| Crystal | Symmetry | System | Method | Remark | Result |
|---|---|---|---|---|---|
| (11-20) RhNi2Te6 surface | P-31m, no. 162 | 10.1 Å thin film | GGA-PBEsol | - | density of states within about 0.2 eV of the Fermi energy 0.582 states/eV per atom |
| (001) RuAs3 surface | P-1, no. 2 | 19.3 Å thin film | GGA-PBEsol | - | electron work function 4.82 eV |
| TiMoSiGe | Pmm2, no. 25 | As(Ge) center, 1-in-8 replacement | r²SCAN | - | a-axis length 3.040 angstrom; b 7.707 angstrom; cell parameter along the c axis 5.277 angstrom; mean dopant–neighbour distance over the 12 closest atoms 2.843 angstrom; ΔV_atom/V_atom 0.420 % |
| (110) Sr2PtH6 surface | Cmce, no. 64 | 5.1 Å thin film | r²SCAN | - | surface energy per unit area 0.64 J m-2 |
| (110) Hf2MoRu surface | P4/mmm, no. 123 | 11.4 Å thin film | HSEsol | - | electron work function 4.33 eV |
| 4H(a)-TaSe2 | - | Pd(Ta) center (site 1 of 3), 1-in-16 replacement | optB88-vdW | doubtful: the cells may differ in a second way, such as a distortion that only some of them made, so their differences needn't come from the stated change | density of states within about 0.4 eV of the Fermi energy 0.548 states/eV per atom |
| HfPt3Se8 | C2/m, no. 12 | 2D form, number of layers: 1 | HSE06+D3 | - | calculated lowest direct bandgap 1.554 eV |
| (010) MgY2HfO6 surface | P21/c, no. 14 | 8.5 Å thin film | HSE | - | surface energy per unit area 1.44 J m-2 |
| Nb2Mn3Pt | R-3m | Ni substituting for Pt, 1 in 4 | HSE | - | substitutional energy 0.89 eV |
| Zr3NbTe8 | R-3m, no. 166 | - | HSE06+D3(BJ) | - | density of states within about 0.4 eV of the Fermi energy 0.339 states/eV per atom |
| LaIrSiP | P4/nmm, no. 129 | V(P)[0] center, vs. pure elements, 32 atoms/cell | rSCAN | doubtful: it includes the strain energy of another functional's geometry | formation enthalpy 1.94 eV |
| PdCu | R-3m, no. 166 | V(Pd)[0] center, supercell size: 32 atoms, chemical potential limit: Pd-rich | r²SCAN | - | formation enthalpy 1.58 eV |
| CaAgGe2 | P21/m, no. 11 | - | LDA | - | volume per atom 20.1 A^3/atom |
| Zr2PdNi3Al2 | P3m1, no. 156 | V(Zr)[0] center (next to 6 Al, 7 Ni and 1 Pd), 32 atoms per supercell | optB88-vdW | - | density of states within about 0.4 eV of the Fermi energy 0.639 states/eV per atom |
| HfNbMn2 | P4/mmm, no. 123 | Zr(Nb) center, 1-in-8 replacement | r²SCAN+rVV10 | - | density of states within about 0.4 eV of the Fermi energy 0.784 states/eV per atom; electron spin polarization in an energy window around E_F -56.28 %; maximum local spin moment 0.726 μB |
| (110) SrScCuSSe2 surface | Cmcm, no. 63 | 11.2 Å thin film | GGA-PBEsol | - | surface energy per unit area 0.69 J m-2 |
| USb2 | P4/nmm, no. 129 | Bi(Sb) center (8-fold site), 1-in-16 replacement | vdW-DF2 | - | density of states within about 0.4 eV of the Fermi energy 1.670 states/eV per atom; cell spin magnetic moment 0.001 μB; maximum local spin moment 1.952 μB |
| (0001) ScAl2Si2 surface | P-3m1, no. 164 | 12.3 Å thin film | r²SCAN | - | surface energy per unit area 0.98 J m-2 |
| Cs2Lu2Bi2S | I4/mmm, no. 139 | V(Cs)[0] center, 35 atoms per supercell | rev-vdW-DF2 | - | density of states within about 0.4 eV of the Fermi energy 0.318 states/eV per atom |
| Cd3InAlO6 | R3m | - | r²SCAN | - | a-axis length 3.408 angstrom; cell parameter along the c axis 44.80 angstrom |
| FeMoO4Cl | P4/nmm, no. 129 | 2D form, 2-layer slab | HSE | not the ground state | valence band maximum below the vacuum level 9.16 eV |
| Ni2In3 | P-3m1, no. 164 | - | r²SCAN-L | - | density of states within about 0.4 eV of the Fermi energy 0.348 states/eV per atom |
| (110) Sc4CoNi3 surface | P4/mmm, no. 123 | 8.8 Å thin film | HSE | doubtful: it includes the strain energy of another functional's geometry | surface energy per unit area 1.55 J m-2 |
| FePt4Ni3 | I4/mmm, no. 139 | - | r²SCAN | - | a-axis length 3.840 angstrom; cell parameter along the c axis 14.44 angstrom |
| Ti3Mo2Si3 | Amm2, no. 38 | V(Si)[0] center (site 3 of 4), 32 atoms per supercell | r²SCAN+SOC | - | density of states within about 0.4 eV of the Fermi energy 0.717 states/eV per atom |
| Ba4As | Pm-3m, no. 221 | - | rev-vdW-DF2 | - | Hill-averaged Poisson ratio 0.304 |
| (001) Ta2Mo2C3 surface | C2/m, no. 12 | 5.2 Å thin film | PBEsol+DMFT | - | largest persistent d-electron local moment in the paramagnet 0.142 μB; instantaneous d-shell moment (maximum over sites) 1.758 μB; quasiparticle mass enhancement 1.114 |
| (10-10) Y3NiIn3Sn2 surface | P-62m, no. 189 | 13.0 Å thin film | GGA-PBEsol | - | electron work function 3.54 eV |
| Pb5Sn2Se7 | P-1 | In substituting for Sn, 1 in 4 | GGA-PBEsol | - | substitutional energy 0.26 eV |
| Cd2Zn5Te7 | P1, no. 1 | Hg(Zn) center (site 2 of 5), 1-in-10 replacement | GGA-PBEsol | - | substitutional energy 0.56 eV |
| Ni3In | P63/mmc, no. 194 | Pd(Ni) center, 1-in-18 replacement | MS1 | - | density of states within about 0.4 eV of the Fermi energy 0.623 states/eV per atom; electron spin polarization in an energy window around E_F -36.76 %; maximum local spin moment 0.549 μB |
| (100) Ba2Sr3Pd surface | Immm, no. 71 | 6.6 Å thin film | r²SCAN+SOC | - | electron work function 2.46 eV |